First-principles data

Compound & System & Functional & Remark & Result \\
\hline
amorphous Ga-Zn oxide (Ga:Zn = 2:1) & O atom (bonded to 2 Ga and 1 Zn; 3.40 Å from the defect) at interstitial H (charge +1; as a hydroxyl; nearest metals Ga at 2.4 Å, Ga at 2.5 Å, Zn at 2.5 Å, Ga at 2.6 Å and Ga at 3.4 Å) & DFT (r2SCAN) & such values missed their lab check; a learned potential made the glass; includes a lasting rearrangement of the glass & quadrupole coupling C_Q of ¹⁷O 4.90 MHz; field-gradient asymmetry η 0.43 \\
amorphous ternary oxide containing gallium and zinc in a mole ratio of 5 to 1 & O atom (bonded to 2 Ga and 1 Zn; 3.11 Å from the defect) at an O vacancy (charge +2; the missing O was bonded to 3 Ga; nearest metals Ga at 1.8 Å, Ga at 1.9 Å, Ga at 2.6 Å, Ga at 3.2 Å and Ga at 3.3 Å) & DFT (r2SCAN) & such values missed their lab check; a learned potential made the glass; includes a lasting rearrangement of the glass & quadrupole coupling C_Q of ¹⁷O 5.15 MHz; field-gradient asymmetry η 0.79 \\
amorphous ternary oxide containing indium and gallium in a mole ratio of 3 to 1 & O atom (bonded to 4 In at 2.15 to 2.19 Å), pristine, quenched model 6 & HSE06 on r2SCAN geometries & such values missed their lab check; a learned potential made the glass & quadrupole coupling C_Q of ¹⁷O -2.32 MHz \\
amorphous ternary oxide containing indium and gallium in a mole ratio of 1 to 5 & O atom (bonded to 1 In and 2 Ga; 2.49 Å from the defect) at an O vacancy holding one H (charge -1; as H on metal; the missing O was bonded to 1 In and 2 Ga; nearest metals Ga at 1.4 Å, Ga at 1.6 Å, In at 2.4 Å, Ga at 2.8 Å and Ga at 3.4 Å) & DFT (r2SCAN) & such values missed their lab check; a learned potential made the glass; metals trap two of the electrons, and in HSE06 such forms are almost never as stable as charge +1 & quadrupole coupling C_Q of ¹⁷O -5.16 MHz; field-gradient asymmetry η 0.62 \\
amorphous InGaZnO4 (cooled at 270 K/ps) & O atom (bonded to 1 In, 1 Ga and 1 Zn; 3.95 Å from the defect) at an O vacancy (charge +2; the missing O was bonded to 1 In, 1 Ga and 1 Zn; nearest metals Zn at 1.9 Å, In at 2.2 Å, Zn at 2.5 Å, Ga at 3.1 Å and Zn at 3.4 Å) & DFT (r2SCAN) & such values missed their lab check; a learned potential made the glass; includes a lasting rearrangement of the glass & quadrupole coupling C_Q of ¹⁷O 5.13 MHz; field-gradient asymmetry η 0.34 \\
amorphous In-Zn oxide (In:Zn = 1:2) & O atom (bonded to 1 In and 3 Zn; 3.23 Å from the defect) at interstitial H (charge +1; as a hydroxyl; nearest metals Zn at 2.5 Å, Zn at 2.6 Å, Zn at 2.6 Å, Zn at 2.7 Å and Zn at 2.9 Å) & DFT (r2SCAN) & such values missed their lab check; a learned potential made the glass & quadrupole coupling C_Q of ¹⁷O -2.37 MHz; field-gradient asymmetry η 0.77 \\
amorphous phase of In-Ga-Zn-O with 10:1:1 cation stoichiometry & O atom (bonded to 4 In; 3.88 Å from the defect) at an O vacancy (charge +2; the missing O was bonded to 2 In and 1 Ga; nearest metals Ga at 2.1 Å, In at 2.4 Å, In at 2.4 Å, Zn at 2.9 Å and In at 3.5 Å) & LAK on r2SCAN geometries & such values missed their lab check; a learned potential made the glass; the sign means little, as η is near 1 & quadrupole coupling C_Q of ¹⁷O -2.42 MHz \\
amorphous ternary oxide containing indium and gallium in a mole ratio of 1 to 1 & O atom (bonded to 1 In and 2 Ga; 2.64 Å from the defect) at an O vacancy with one H 2.1 Å away (charge -1; as H on metal; the missing O was bonded to 3 Ga; the metals nearest to the vacant site are Ga at 1.7 Å, In at 1.7 Å, Ga at 2.7 Å, Ga at 3.3 Å and Ga at 3.4 Å) & DFT (r2SCAN) & such values missed their lab check; a learned potential made the glass; metals trap two of the electrons, and in HSE06 such forms are almost never as stable as charge +1; includes a lasting rearrangement of the glass & quadrupole coupling C_Q of ¹⁷O 4.76 MHz; field-gradient asymmetry η 0.51 \\
amorphous ternary oxide containing gallium and zinc in a mole ratio of 1 to 5 & O atom (bonded to 4 Zn; 3.17 Å from the defect) at an O vacancy (charge +2; the missing O was bonded to 4 Zn; nearest metals Zn at 2.3 Å, Zn at 2.4 Å, Zn at 2.6 Å, Zn at 3.3 Å and Zn at 3.4 Å) & DFT (r2SCAN) & such values missed their lab check; a learned potential made the glass; the sign means little, as η is near 1 & quadrupole coupling C_Q of ¹⁷O 3.06 MHz; field-gradient asymmetry η 0.94 \\
amorphous ternary oxide containing indium and zinc in a mole ratio of 5 to 1 & O atom (neighbours In at 2.08 Å (which has 5 O), In at 2.14 Å (5 O), In at 2.17 Å (5 O); 3.99 Å from the defect) at interstitial H (charge -1; as H on metal; nearest metals In at 1.9 Å, In at 2.0 Å, Zn at 2.7 Å, In at 2.9 Å and In at 3.5 Å) & HSE06 on r2SCAN geometries & such values missed their lab check; a learned potential made the glass; usually not the lowest form at this charge; includes a lasting rearrangement of the glass & quadrupole coupling C_Q of ¹⁷O 6.08 MHz; field-gradient asymmetry η 0.48 \\
amorphous ternary oxide containing indium and gallium in a mole ratio of 1 to 2 & O atom (bonded to 2 In and 1 Ga; 2.80 Å from the defect) at interstitial H (charge -1; as H on metal; nearest metals Ga at 1.5 Å, Ga at 2.8 Å, Ga at 3.0 Å, Ga at 3.3 Å and In at 3.4 Å) & LAK on r2SCAN geometries & such values missed their lab check; a learned potential made the glass; usually not the lowest form at this charge & quadrupole coupling C_Q of ¹⁷O 5.07 MHz \\
amorphous phase of In-Ga-Zn-O with 2:1:3 cation stoichiometry & O atom (bonded to 2 In, 1 Ga and 1 Zn; 3.84 Å from the defect) at interstitial H (charge +1; as a hydroxyl; nearest metals Zn at 2.4 Å, Ga at 2.4 Å, In at 2.4 Å, Zn at 2.6 Å and In at 2.7 Å) & HSE06 on r2SCAN geometries & such values missed their lab check; a learned potential made the glass; includes a lasting rearrangement of the glass & quadrupole coupling C_Q of ¹⁷O 2.65 MHz \\